Calculated properties

Task: estimate the DFT (r2SCAN) result for HfO2 in the orthorhombic Pbcn structure with 3.12% Sc and 3.12% Nb substitution on the cation sublattice (stress-free, one quasi-random Hf30ScNbO64 cell) (remark: not checked against measurements).
Answer: theoretical band gap (counting any defect levels) 4.09 eV

Task: estimate the DD-PBE0 on r²SCAN+rVV10 geometries result for the Sr3Ti2O7 member of the Ruddlesden-Popper homologous series ((001) film at +0.5% biaxial strain, space group I4/mmm) (remark: not checked against measurements).
Answer: theoretical band gap 3.57 eV

Q: What does HSE06 on r²SCAN+rVV10 geometries give for Lu-doped wurtzite GaN with Lu on 16.7% of cation sites ((0001) film at -2% biaxial strain, one quasi-random Ga40Lu8N48 cell, lowest unconstrained path found for polarization reversal in 48 formula units)?
A: The theoretical band gap (at the transition state) is 3.24 eV.

Task: estimate the HSE06 on r²SCAN+rVV10 geometries result for Hf0.5Zr0.5O2 (Pca2₁) doped with Ge at 6.25% of the cation sublattice ((111) film at 0% biaxial strain, one quasi-random Hf15Zr15Ge2O64 cell, lowest unconstrained path found for polarization reversal in 32 formula units) (remark: the saddle is unconfirmed).
Answer: theoretical band gap (at the transition state) 5.75 eV

Q: What does hybrid DFT (HSE06) give for cation-deficient wurtzite Al0.75Sc0.25N with 2.08% of cation sites vacant to compensate Ge on 6.25% of cation sites (stress-free, one quasi-random Al32Sc12Ge3N48 cell) (remark: this method missed its lab check)?
A: The theoretical band gap (counting any defect levels) is 3.90 eV.

Q: What does HSE06 on r²SCAN+rVV10 geometries give for polar orthorhombic (Pca21) Hf0.5Zr0.5O2 ((111) film at +1% biaxial strain, one quasi-random Hf16Zr16O64 cell, uniform polarization reversal through the tetragonal structure)?
A: The theoretical band gap (at the transition state) is 5.99 eV.

Q: What does HSE06 on r²SCAN+rVV10 geometries give for polar orthorhombic HfO2 (space group Pca2₁) ((101) film at +2% biaxial strain, uniform polarization reversal with oxygen crossing the cation planes, through Pbcm)?
A: The theoretical band gap (at the transition state) is 5.71 eV.

Task: estimate the DFT-PBEsol result for 6.25 cat.% Si-doped tetragonal HfO2 (P42/nmc) with 1.56% uncompensated O vacancies per O site (stress-free, one quasi-random Hf30Si2O63 cell) (remark: not checked against measurements; the tetragonal cell is distorted, and is tetragonal only on average).
Answer: theoretical band gap (counting any defect levels) 1.51 eV